Calculated properties

## TaSi₂ in P6₂22, free-standing (0001) slab, 1.75 nm thick,, 8-monolayer film, J ∥ [101̄0], 300 K
PBEsol + non-self-consistent spin-orbit coupling on rescaled r2SCAN geometries results
remark: not checked against measurements
ballistic electrical conductance per unit transverse length: 9.66 G₀/nm
G_ballistic/A: 0.429 ×10¹⁵ S/m²
conductance per unit cross section relative to bulk in the ballistic limit: 1.19
electrical conductivity normalized to the bulk value for the same constant relaxation time: 0.793

## InAs:Hg (F-43m, [Hg] = 1.1×10²¹ cm⁻³, 6.25% of the In sublattice), periodic impurity array (q = 0), undoped r2SCAN+rVV10 latt. params., w/o SOC
HSE06 on r2SCAN geometries results
remark: not checked against measurements
valence-band shift ΔEv relative to the undoped crystal, aligned at the host cores: 0.169 eV
VBM spectral weight: 95 %
VBM weight on Hg: 4.5 %
doping-induced conduction band edge shift (aligned at the host cores): 0.046 eV
spectral weight PKm(k) of the conduction band edge state: 100 %
Hg character at the bottom of the conduction band: 2.9 %

## H-terminated Ge(001)-(2×1) except at the reaction site, reaction B(C2H5)2* → BH(C2H5)* + C2H4(g) (β-hydride elimination; the group's β H atom goes to the B atom that bore the alkyl) at the two atoms of one dimer (Ge-B(C2H5)2 and Ge-H), surface supercell of 2.56 nm²
ωB97M-V//r2SCAN+rVV10 results
remark: not checked against measurements
energy change of reaction, final state = separated products: 1.66 eV

## monoclinic HfO2 in P21/c, Sr on Hf's site next to W on Hf's site, charge -1, spin 1/2, about C1 symmetry, nucleus: W with 7 O at 1.88 to 2.23 Å, part of the defect and with the most spin
DD-PBE0 on HSE06 geometries results
net spin within the atom's Voronoi cell: 0.734 electrons

## Ti₅Si₃ in P6₃/mcm, point defect Fᵢ, HF/H₂ atmosphere at 1 bar per gas, in the absence of compound formation
PBEsol on rescaled r2SCAN geometries results
remark: not checked against measurements; beyond the dilute limit, so only a formal value
log10 of the fluorine solubility (atoms per host atom) at 100 °C: 11.0
log10 of the fluorine solubility (atoms per host atom) at 400 °C: 3.8
log10 of the fluorine solubility (atoms per host atom) at 800 °C: 0.6

## an O vacancy with 2 N in place of 2 O beside it near the interface of amorphous SiO2 on amorphous InGaZnO4 (model 2), 6.6 Å into the amorphous InGaZnO4 from interface 1
r²SCAN results
remark: one site in one model; shallow levels aren't counted; involves a charge at which two N have bonded as N2 or its anion; includes a wider rearrangement of the stack
Fermi-level-independent charge state in the band gap of amorphous InGaZnO₄: 6 e

## the aqueous equilibrium [Ti(H2O)6]³⁺ + H3SiO4⁻ ⇌ [Ti(H3SiO4)(H2O)5]²⁺ + H2O, ligand, in any protonation state: silicate
PBE0-D3(BJ)/SMD//B3LYP-D4 with 12 explicit outer waters results
remark: the same calculation in ωB97M-V/SMD missed its lab check; the method's mean absolute error on like measurements is 3.3 log units
log10 K_assoc at T = 25 °C: 8.5

## interstitial hydrogen near the interfaces of SiO₂ with the two polar faces of GaN, z = 4.8 Å into the GaN from interface 2, GaN N face (0001̄) against SiO₂, coordination 1 N (q = +1) and 3 Ga (q = -1)
HSE results
remark: one site in one model; this method missed its lab check; includes rebonding
mass-weighted displacement ΔQ between charge states +1 and -1: 8.7 amu^½ Å

## the gas-phase reaction Ru(dmpd)2 + Si(OH)(NH2)3 → Ru(OSi(NH2)3)(dmpd) + Hdmpd, second reactant: a molecular model of a silanol on nitride; surface modeled: silicon nitride; Hdmpd: 2,4-dimethyl-1,3-pentadiene, dmpd: 2,4-dimethylpentadienyl
transition-state theory with Eckart tunneling on ωB97M-V//ωB97X-D3(BJ) results
remark: not checked against measurements
log10 k at 100 °C (high-pressure limit, k in cm³ molecule⁻¹ s⁻¹): -25.5
log10 k at 200 °C (high-pressure limit, k in cm³ molecule⁻¹ s⁻¹): -23.5
log10 k at 300 °C (high-pressure limit, k in cm³ molecule⁻¹ s⁻¹): -22.3
log10 k at 400 °C (high-pressure limit, k in cm³ molecule⁻¹ s⁻¹): -21.3

## activated complex through which HfH₃(CH₃O) and AlH₃ exchange ligands in the gas phase to form HfH₄ and AlH₂(CH₃O), singlet PES
ωB97X-D3(BJ) results
length of the forming Al–O bond: 2.29 angstrom
Al–O Mayer bond order (forming bond): 0.24

## pristine Mo(110), Co atom (bonded to 5 C, and to 4 Mo of the surface) of intact adsorbed CoCp2, areal coverage of 0.89 per square nanometer
r2SCAN ΔSCF on r2SCAN+rVV10 geometries results
remark: its lab check passed, but had no case like this; partly dissociated, with a bond stretched by over 18%; its calibration, in a metal, may not carry over; less sure for a transition metal in a compound
binding energy of the Co 2p3/2 photoemission line (zero at the Fermi level, calibrated using one measured line): 778.59 eV

## InAlP₂ in P4̄m2, point defect Si_In
r2SCAN with HSE06 band edges + a hydrogenic model with r2SCAN's band mass results
remark: this method missed its lab check
(+1/0) charge transition level above the VBM: 2.22 eV
(+1/0) charge transition level below the CBM: 0.05 eV

## S vacancy in the near-interface region of amorphous HfO₂ on a single MoS₂ layer, 1.5 Å deep in single-layer MoS₂ (interface 1), Mo-coordinated site, CN = 3
HSE06+D3(BJ) results
remark: one site in one model
total spin magnetization in charge state -2: 2 μB
shortest Mo-Mo distance across the vacancy in charge state -2: 3.15 angstrom
maximum on-site spin moment from Hirshfeld partitioning, on Mo, charge state -2: 0.68 μB

## gaseous VCpF, name: (cyclopentadienyl)fluorovanadium
CCSD(T)//ωB97X-D3(BJ) results
remark: not checked against measurements; a ground state's spin is unsure; the ion is at best metastable
vertical electron detachment energy of the anion: 0.36 eV

## ordinary near-interfacial Si–Si bond in a SiO₂-on-Si₀.₇₅Ge₀.₂₅(001) stack (Si₀.₇₅Ge₀.₂₅ strained to a∥ = a_Si), 1.6 Å into the Si0.75Ge0.25 from interface 1, total charge 0, reaction: Si-Si + H2S → Si-SH + H-Si
RPBE + transition-state theory with a kT/h prefactor results
remark: one path at one site in one model; an end point may not be fully relaxed; more than one step, with one saddle converged; the products have a lower arrangement; not checked against measurements
base-10 logarithm of the reverse rate constant (s⁻¹) including zero-point energy at 125 °C: 1.3
base-10 logarithm of the reverse rate constant (s⁻¹) including zero-point energy at 400 °C: 6.3

## gas-phase ion-pair formation e⁻ + Hf(NMe2)(OH) → Hf(OH)⁻ + NMe2⁺ (rearranged) + e⁻
CCSD(T)//ωB97X-D3(BJ) results
remark: not checked against measurements
thermodynamic energy threshold E_thr at 0 K: 9.76 eV

## amorphous gallium-zinc oxide (5:1 Ga:Zn), O atom (bonded to 1 Ga and 2 Zn; 3.83 Å from the defect) at an O vacancy with two H 2.7 and 4.2 Å away (charge +2; as one H on metal and a hydroxyl; the missing O was bonded to 3 Ga; the metals nearest to the vacant site are Ga at 2.0 Å, Ga at 2.1 Å, Ga at 2.4 Å, Ga at 2.8 Å and Ga at 3.4 Å)
LAK on r2SCAN geometries results
remark: such values missed their lab check; a learned potential made the glass
¹⁷O QCC (C_Q): 4.33 MHz

## decomposition of adsorbed Al(CH₃)₂F to adsorbed Al(CH₃)F and adsorbed CH₃ on the Pt(111) surface
harmonic transition-state theory on RPBE//rev-vdW-DF2 results
remark: a bond is so stretched that an adsorbate may be little more than its pieces; further bonds break past the saddle
log10 k_fwd (s⁻¹) at 200 °C: 12.1
log10 k_fwd (s⁻¹) at 300 °C: 12.2
log10 k_fwd (s⁻¹) at 400 °C: 12.2
log10 of the backward rate constant in site⁻¹ s⁻¹ at 300 °C and unit coverages: 6.6

## a-InGaZnO₄ (cooling rate 3 K/ps), O atom (bonded to 1 In, 1 Ga and 1 Zn; to 1 In, 2 Ga and 1 Zn without the defect; 2.69 Å from the defect) at an O vacancy holding one H (charge -1; as H on metal; the missing O was bonded to 3 Ga; nearest metals Ga at 1.7 Å, Ga at 2.0 Å, Ga at 2.2 Å, Ga at 3.0 Å and Zn at 3.3 Å)
r²SCAN results
remark: such values missed their lab check; a learned potential made the glass; metals trap two of the electrons, and in HSE06 such forms are almost never as stable as charge +1
¹⁷O QCC (C_Q): 4.32 MHz
asymmetry parameter of the nuclear quadrupole interaction: 0.43

## amorphous gallium-zinc oxide (1:5 Ga:Zn), Zn atom (neighbours O at 1.92, 1.98, 2.02 and 2.06 Å; nearest metal Zn at 2.70 Å; 7.05 Å from the defect) at an O vacancy holding one H (charge 0; as H on metal; the missing O was bonded to 2 Ga and 1 Zn; nearest metals Ga at 1.9 Å, Ga at 2.1 Å, Zn at 2.5 Å, Zn at 2.8 Å and Zn at 2.8 Å)
LAK on r2SCAN geometries results
remark: not checked against measurements; a learned potential made the glass; it may ionize in a larger cell; the isotropic part lacks core polarization; this form is never the stable one in HSE06
⁶⁷Zn isotropic hf coupling: 8.6 MHz
⁶⁷Zn hyperfine coupling Axx (smallest-magnitude principal value): 8.4 MHz
principal value of A(⁶⁷Zn) with the second-largest magnitude: 8.6 MHz
⁶⁷Zn HFC tensor principal value of greatest magnitude: 8.9 MHz

## Mo3Al in Pm-3n, Zn on Al's site
PBEsol on r2SCAN geometries results
remark: not checked against measurements
defect formation energy of dissolved Zn, chemical potentials fixed by bulk Zn and bulk Al: 0.89 eV

## wurtzite GaN, Mn_Ga-Cd_Ga complex, charge 0, spin 3/2, about Cs symmetry, nucleus: Ga with 4 N at 1.94 to 1.97 Å, 3.17 Å from the atom with the most spin, mean of 2 alike
HSE results
remark: the isotropic part lacks core polarization
⁶⁹Ga A-tensor eigenvalue of least magnitude: 12.2 MHz
middle principal value of A(⁶⁹Ga) by magnitude: 12.7 MHz
largest-magnitude principal value of the ⁶⁹Ga hyperfine tensor: 14.7 MHz

## the aqueous cleavage of the Ga-N bond of Ga(OH)F(H2O)-NHGa(OH)2(H2O) (a cluster model of GaN) by HCl, 3 further explicit waters, etchant at 1 mol/L, its parts already together, a path on which the metal first binds the new group
PBE0-D3(BJ)/SMD//B3LYP-D4 results
remark: this method missed its lab check; the metal has fewer neighbors than in many solids, so may react far more easily than its film; the metal may hold too few waters; ωB97M-V's barriers on metals are below measured ones; forms with a further bridge, which can be much lower, were left out
Gibbs free energy barrier at 25 °C (largest rise from the reactants or any preceding minimum): 60.3 kJ mol⁻¹
lg(k/s⁻¹) per bond from Eyring theory at 25 °C and c(preassociated etchant) = 1 mol/L: 2.2

## PtAl₂ in Fm3̄m, vanadium replacing Pt
r²SCAN results
net Bader charge of vanadium: -0.58 e
magnetic moment on the V atom: 2.78 μB
trace of the relaxation volume tensor: 6.1 Å^3
shortest vanadium-aluminum distance: 2.64 angstrom

## baddeleyite (ZrO₂), Nb_Zr-La_Zr complex, charge -1, spin 1/2, about C1 symmetry, nucleus: Zr with 7 O at 2.06 to 2.27 Å, 3.4 Å from the atom with the most spin
PBEsol on HSE06 geometries results
net spin within the atom's Voronoi cell: 0.014 electrons

## wurtzite ZnO in P63mc, Ag on Zn's site next to S on O's site, charge 0, spin 1/2, about C3v symmetry, nucleus: S with 3 Zn at 2.27 Å and 1 Ag at 2.32 Å, part of the defect, 2.32 Å from the atom with the most spin
PBEsol on HSE06 geometries results
remark: the isotropic part lacks core polarization
³³S hfcc a_iso: 39.9 MHz
³³S anisotropic hf interaction constant b (A_parallel = a_iso + 2b): 28.2 MHz

## ZrSiO₄ in I4₁/amd, point defect Asᵢ
G0W0@r2SCAN + r2SCAN relaxation energies results
remark: a lower state may be missing; the host's gap may be too narrow; not converged with the cell's size; not checked against measurements
(+1/-1) charge transition level above the VBM: 4.36 eV
(-1/-3) charge transition level above the VBM: 5.45 eV

## diffusion of the pair of substitutional Mo and a vacancy on Al sites along the Σ3 (112)[1-10] symmetric tilt grain boundary in L12 Al3Sc
GGA-PBEsol results
remark: not checked against measurements
segregation energy relative to the same defect in bulk Al₃Sc (negative = favourable): -1.18 eV

## Cr diffusion along the coincidence interface of Cu(111) with β-Si3N4(0001), matched at 9:1 surface cells, rotated by 0°, Si3N4 strained by -0.3% and -0.3%
RPBE results
remark: the same calculation in r2SCAN missed its lab check; an idealized interface
energy of substitutional Cr relative to the lowest-energy Cr configuration there: 0.00 eV
relative stability of the Cr_Cu–V_Cu pair (energy above the most stable Cr state there): 0.51 eV
energy difference between the Cr interstitial or interstitialcy and the most stable state of Cr there: 0.27 eV

## two-HF pathway for Mo–O cleavage in the MoO₂(OH)-OMoO₂OH model of MoO₃ in aqueous solution, microsolvated by 3 additional H2O, c(preassociated etchant) = 1 mol/L, entering ligand first adds to the metal center
ωB97M-V/C-PCM//B3LYP-D4 results
remark: this method missed its lab check; includes the metal's uptake of water; the metal may hold too few waters; forms with a further bridge, which can be much lower, were left out
ΔGPC relative to isolated reactants (T = 25 °C): -47.0 kJ mol⁻¹

## Cl_O in amorphous In-Zn oxide (In:Zn = 1:5), site: O, original first shell: 3 Zn at 1.96/1.98/2.00 Å + 1 In at 2.23 Å
r²SCAN results
remark: a learned potential made the glass; not checked against measurements; one site in one model
Fermi level, counted upwards from the conduction band minimum, at which the ion takes two electrons and parts into a neutral O vacancy and a distant ion (charge +1): 1.02 eV

## solid Y(bipy)(C6H9O2)3 (C6H9O2 has SMILES CCC(=O)C=C(C)[O-]), molecular crystal, space group P21/c, Z = 4 in the primitive cell, hypothetical structure based on the Er analogue
r2SCAN+rVV10//rev-vdW-DF2 results
remark: the same calculation in rev-vdW-DF2 missed its lab check on differences between like compounds
sublimation energy at 0 K without ZPE: 225.2 kJ mol⁻¹
enthalpy of sublimation at 298 K, estimated as the static sublimation energy minus 2RT: 220.3 kJ mol⁻¹